DFT results

ωB97M-V/SMD//B3LYP-D4 gives the intermediate in the aqueous cleavage of the Sn-O bond of Sn(CH3)(OH)2-OSn(OH)2CH3 (a cluster model of a tin-oxo resist) by HF with H3O⁺ (3 further explicit waters, etchant at 1 mol/L, its parts already together, a path on which the metal first binds the new group; at this point: with the bond whole and a new group other than water on the metal) a Wiberg bond index (WBI) for the Sn-O bond to the departing group of 0.31, an IAO charge on the central Sn atom of 1.89 e, an IAO charge on the leaving O of -0.87 e and a Wiberg bond index (WBI) for the new Sn-F bond of 0.44. scalar-relativistic r²SCAN predicts that an isolated pair of neutral Mg and Te atoms (lowest electronic state found, spin-unrestricted) has a difference between the numbers of majority- and minority-spin electrons at 0.2 Å of 0.00, a difference between the numbers of majority- and minority-spin electrons at 0.25 Å of 0.00, a difference between the numbers of majority- and minority-spin electrons at 0.3 Å of 2, a difference between the numbers of majority- and minority-spin electrons at 0.35 Å of 2, a difference between the numbers of majority- and minority-spin electrons at 0.45 Å of 2 and a difference between the numbers of majority- and minority-spin electrons at 0.5 Å of 2. transition-state theory on r²SCAN+rVV10 predicts that the reaction Si-O + H2 → Si-H + H-O of one molecule with one Si-O bond in Si28B6P4O75 glass (a borophosphosilicate with Si, B and P in the atomic proportions 14:3:2) (at one 1.62 Å bond picked as typical, with the attacked Si bonded to 4 O, and the leaving O to 2 Si at an angle of 143° to the bond) (remark: not checked against measurements; the glass is a bond-switching model; a higher saddle may lie on the way; no tunnelling or back reaction) has a log10 prefactor (s⁻¹, incl. ZPE term, 900 °C) of 11.3. scalar-relativistic ωB97M-V predicts that an isolated system of one neutral manganese atom and one neutral strontium atom (lowest electronic state found, relative to the separate atoms) (remark: not checked against measurements) has an interaction potential at an internuclear distance of 2 Å of 3.360 eV, an interaction potential at an internuclear distance of 2.2 Å of 2.611 eV, an interaction potential at an internuclear distance of 2.4 Å of 1.840 eV, an interaction potential at an internuclear distance of 2.6 Å of 1.341 eV, an interaction potential at an internuclear distance of 2.8 Å of 1.061 eV and an interaction potential at an internuclear distance of 3 Å of 0.584 eV. HSE06-D3(BJ)//r²SCAN+rVV10 predicts that bis(cyclopentadienyl)dihydridomolybdenum adsorbed on a full inhibitor layer of acetylacetone (enol) (bound by Hacac + NH2* → C5H7O2* + NH3; 3.4 per nm²) on amorphous Si3N4, surface groups: 4.3 NH2/nm² + 4.3 NH/nm² (1.16 nm² cell) (remark: not checked against measurements; one patch of a glass that a learned potential made; the slab has a lower form) has an adsorption energy of the intact molecule, negative when bound of -0.70 eV. transition-state theory on HSE06-D3(BJ)//r²SCAN+rVV10 gives the reaction Ru(tmm)(CO)3 → Ru(tmm)(CO)2* + CO (Ru(tmm)(CO)3 = tricarbonyl(trimethylenemethane)ruthenium) at a full inhibitor layer of acetylacetone (enol) (bound by Hacac + OH* → C5H7O2* + H2O; 2.8 per nm²) on Cu2O(100) with 5.6 bridging OH per nm² (a model of copper's native oxide) (1.43 nm² cell, gas at 10 Pa) (remark: not checked against measurements; a higher saddle may lie on the way; from a constrained structure, not a true saddle; the constraint may raise the top; with estimated vibrations) a log10 of the net rate per site in s⁻¹ at 150 °C, ignoring competing reactions of -35.7, a log10 of the net rate per site in s⁻¹ at 250 °C, ignoring competing reactions of -29.2 and a log10 of the net rate per site in s⁻¹ at 350 °C, ignoring competing reactions of -24.7. DFT (r2SCAN) gives an In atom (neighbours O at 2.10, 2.11, 2.14 and 2.18 Å; nearest metal Zn at 2.81 Å; 2.06 Å from the defect) with the most spin in its sphere at an O vacancy (charge +1; the missing O was bonded to 3 In and 1 Zn; nearest metals Zn at 1.9 Å, In at 2.1 Å, In at 2.4 Å, In at 2.7 Å and Zn at 3.6 Å) in amorphous In-Ga-Zn oxide (In:Ga:Zn = 1:1:2) (remark: a learned potential made the glass; it may ionize in a larger cell; this form is never the stable one in HSE06) a l = 0 component of the spin population in the atom's PAW augmentation sphere of 0.111 electrons, an α minus β p-electron population in the atom's PAW sphere of 0.057 electrons and an atomic d spin population ρ_d within the PAW radius of 0.007 electrons. PBE0-D3(BJ)/SMD//B3LYP-D4 with 12 explicit outer waters gives the aqueous equilibrium [NbO(O2)2(H2O)2]⁻ ⇌ [NbO(O2)2(OH)]²⁻ + H2O + H⁺ (ligand, in any protonation state: peroxide) (remark: the same calculation in ωB97M-V/SMD missed its lab check; the method's mean absolute error on like measurements is 2.2 log units) a pKa (25 °C) of 3.2.